Relaxed structures from a DFT study of SiH2Cl2 adsorbed on GaAs(100)-(2×2), ending in As-S pairs

They can include metastable forms and reference structures, such as a clean host or a free molecule. Learned potentials proposed many of the starting structures, and made any amorphous part.

A slab (As36Cl2Ga32H6S4Si), relaxed in r2SCAN+rVV10 with the first 36 atoms held:
81
Lattice="11.2952 0 0 0 11.2952 0 0 0 34" pbc="T T F"
H 3.928 4 5
H 10.191 4.471 5
H 9.575 9.648 5
H 4.544 10.119 5
As 6.583 0.917 6.046
As 1.889 1.906 6.046
As 0.935 6.565 6.046
As 7.536 7.554 6.046
As 3.643 3.648 6.442
As 10.476 4.823 6.442
As 9.291 9.296 6.442
As 4.828 10.471 6.442
Ga 2.82 0.202 7.57
Ga 5.652 2.622 7.57
Ga 0.201 2.829 7.589
Ga 2.623 5.642 7.589
Ga 8.467 5.849 7.57
Ga 0.004 8.27 7.57
Ga 5.848 8.477 7.589
Ga 8.271 11.29 7.589
As 9.883 1.412 8.9
As 7.059 4.236 8.859
As 4.236 7.059 8.9
As 1.412 9.883 8.859
As 4.236 1.412 9.121
As 9.883 7.059 9.121
As 1.412 4.236 9.159
As 7.059 9.883 9.159
Ga 0 0 10.432
Ga 5.648 0 10.432
Ga 2.824 2.824 10.432
Ga 8.471 2.824 10.432
Ga 0 5.648 10.432
Ga 5.648 5.648 10.432
Ga 2.824 8.471 10.432
Ga 8.471 8.471 10.432
As 1.456 1.36 11.845
As 7.016 1.464 11.845
As 4.301 4.179 11.842
As 9.818 4.293 11.843
As 7.103 7.007 11.846
As 1.368 7.112 11.845
As 9.948 9.826 11.842
As 4.171 9.94 11.844
Ga 11.271 2.823 13.087
Ga 2.849 5.649 13.086
Ga 5.624 8.471 13.088
Ga 8.494 11.294 13.085
Ga 5.667 2.84 13.424
Ga 8.456 5.636 13.427
Ga 0.01 8.479 13.424
Ga 2.808 11.283 13.426
As 9.879 1.413 14.427
As 1.41 4.24 14.392
As 4.239 7.056 14.43
As 7.062 9.88 14.395
As 4.239 1.415 14.902
As 7.059 4.239 14.946
As 9.88 7.06 14.91
As 1.408 9.879 14.939
Ga 2.597 2.94 16.043
Ga 5.88 11.184 16.047
Ga 11.179 0.227 16.069
Ga 8.579 2.59 16.081
Ga 0.233 5.538 16.056
Ga 5.537 5.884 16.091
Ga 2.933 8.238 16.073
Ga 8.235 8.583 16.064
S 10.453 3.674 17.214
S 3.687 4.775 17.227
S 4.766 9.36 17.211
S 9.335 10.423 17.227
As 7.683 0.774 17.581
As 0.804 2.032 17.566
As 2.036 6.421 17.582
As 6.415 7.718 17.589
Cl 7.292 4.437 18.984
Cl 9.668 6.825 18.958
Si 8.806 5.319 20.052
H 9.825 4.308 20.365
H 8.2 5.935 21.243

A slab (As36Cl2Ga32H6S4Si), relaxed in r2SCAN+rVV10 with the first 36 atoms held:
81
Lattice="11.2952 0 0 0 11.2952 0 0 0 34" pbc="T T F"
H 3.928 4 5
H 10.191 4.471 5
H 9.575 9.648 5
H 4.544 10.119 5
As 6.583 0.917 6.046
As 1.889 1.906 6.046
As 0.935 6.565 6.046
As 7.536 7.554 6.046
As 3.643 3.648 6.442
As 10.476 4.823 6.442
As 9.291 9.296 6.442
As 4.828 10.471 6.442
Ga 2.82 0.202 7.57
Ga 5.652 2.622 7.57
Ga 0.201 2.829 7.589
Ga 2.623 5.642 7.589
Ga 8.467 5.849 7.57
Ga 0.004 8.27 7.57
Ga 5.848 8.477 7.589
Ga 8.271 11.29 7.589
As 9.883 1.412 8.9
As 7.059 4.236 8.859
As 4.236 7.059 8.9
As 1.412 9.883 8.859
As 4.236 1.412 9.121
As 9.883 7.059 9.121
As 1.412 4.236 9.159
As 7.059 9.883 9.159
Ga 0 0 10.432
Ga 5.648 0 10.432
Ga 2.824 2.824 10.432
Ga 8.471 2.824 10.432
Ga 0 5.648 10.432
Ga 5.648 5.648 10.432
Ga 2.824 8.471 10.432
Ga 8.471 8.471 10.432
As 1.457 1.359 11.844
As 7.016 1.464 11.846
As 4.303 4.178 11.844
As 9.817 4.294 11.841
As 7.103 7.008 11.845
As 1.369 7.112 11.846
As 9.949 9.826 11.844
As 4.17 9.941 11.842
Ga 8.496 0.001 13.089
Ga 11.269 2.822 13.082
Ga 2.85 5.649 13.087
Ga 5.624 8.473 13.086
Ga 5.667 2.837 13.427
Ga 8.454 5.634 13.424
Ga 0.016 8.482 13.427
Ga 2.811 11.285 13.424
As 9.881 1.418 14.429
As 1.407 4.237 14.386
As 4.242 7.058 14.429
As 7.058 9.885 14.394
As 4.24 1.41 14.908
As 7.065 4.234 14.947
As 9.881 7.056 14.905
As 1.415 9.884 14.941
Ga 2.582 2.928 16.037
Ga 0.229 5.53 16.049
Ga 11.182 0.231 16.072
Ga 8.587 2.592 16.093
Ga 5.551 5.886 16.082
Ga 2.942 8.242 16.074
Ga 8.237 8.581 16.05
Ga 5.886 11.182 16.062
S 10.441 3.692 17.235
S 3.667 4.789 17.195
S 4.786 9.346 17.228
S 9.345 10.41 17.216
As 7.703 0.765 17.584
As 0.795 2.042 17.576
As 2.026 6.432 17.571
As 6.436 7.7 17.589
H 4.688 2.12 18.437
Cl 6.773 3.999 19.056
Si 5.149 2.867 19.627
H 4.134 3.749 20.218
Cl 5.738 1.514 21.031

A slab (As36Cl2Ga32H6S4Si), relaxed in r2SCAN+rVV10 with the first 36 atoms held:
81
Lattice="11.2952 0 0 0 11.2952 0 0 0 34" pbc="T T F"
H 3.928 4 5
H 10.191 4.471 5
H 9.575 9.648 5
H 4.544 10.119 5
As 6.583 0.917 6.046
As 1.889 1.906 6.046
As 0.935 6.565 6.046
As 7.536 7.554 6.046
As 3.643 3.648 6.442
As 10.476 4.823 6.442
As 9.291 9.296 6.442
As 4.828 10.471 6.442
Ga 2.82 0.202 7.57
Ga 5.652 2.622 7.57
Ga 0.201 2.829 7.589
Ga 2.623 5.642 7.589
Ga 8.467 5.849 7.57
Ga 0.004 8.27 7.57
Ga 5.848 8.477 7.589
Ga 8.271 11.29 7.589
As 9.883 1.412 8.9
As 7.059 4.236 8.859
As 4.236 7.059 8.9
As 1.412 9.883 8.859
As 4.236 1.412 9.121
As 9.883 7.059 9.121
As 1.412 4.236 9.159
As 7.059 9.883 9.159
Ga 0 0 10.432
Ga 5.648 0 10.432
Ga 2.824 2.824 10.432
Ga 8.471 2.824 10.432
Ga 0 5.648 10.432
Ga 5.648 5.648 10.432
Ga 2.824 8.471 10.432
Ga 8.471 8.471 10.432
As 1.455 1.36 11.845
As 7.015 1.465 11.845
As 4.302 4.178 11.842
As 9.817 4.293 11.844
As 7.104 7.007 11.846
As 1.367 7.112 11.844
As 9.95 9.825 11.841
As 4.17 9.941 11.844
Ga 8.497 0.002 13.083
Ga 11.271 2.823 13.087
Ga 2.848 5.649 13.084
Ga 5.623 8.47 13.087
Ga 5.663 2.835 13.426
Ga 8.456 5.637 13.428
Ga 0.017 8.485 13.425
Ga 2.805 11.282 13.426
As 9.885 1.408 14.429
As 1.409 4.24 14.39
As 4.23 7.061 14.428
As 7.064 9.883 14.387
As 4.234 1.412 14.905
As 7.059 4.236 14.944
As 9.885 7.062 14.908
As 1.409 9.883 14.945
Ga 2.59 2.942 16.047
Ga 5.884 11.184 16.043
Ga 11.177 0.223 16.086
Ga 8.583 2.589 16.075
Ga 0.237 5.54 16.054
Ga 5.533 5.882 16.075
Ga 2.93 8.24 16.084
Ga 8.239 8.588 16.052
S 10.428 3.703 17.22
S 3.686 4.774 17.224
S 4.796 9.337 17.201
S 9.327 10.427 17.234
As 7.675 0.779 17.579
As 0.779 2.056 17.563
As 2.038 6.423 17.587
As 6.44 7.695 17.576
H 3.591 0.775 18.527
Cl 1.622 10.048 19.071
Si 3.013 0.122 19.721
H 2.331 1.068 20.616
Cl 4.494 10.486 20.759
